Simulation summary

Compound; Space group; System; Theory; Remark; Quadrupole coupling constant e²qQ/h of ⁷⁵As [MHz]; N↑ − N↓ in the atom's Voronoi cell [electrons]
zincblende GaAs; F-43m; O–N defect pair (OAs–NAs), charge 0, spin 1/2, about Cs symmetry, nucleus: As with 4 Ga at 2.45 to 2.48 Å, 5.65 Å from the atom with the most spin; PBEsol on HSE06 geometries; this charge is never the stable one; 18.9; 0.017